Simulation summary

PBE+D3(BJ) predicts that InB3N2P2 (P21/m, no. 11) has a mean bond length between the In site and its 3 nearest neighbours of 2.095 Å.

PBE+D3(BJ) predicts that InB7N6P2 (Cm, no. 8) has a mean bond length between the In site and its 3 nearest neighbours of 2.135 Å.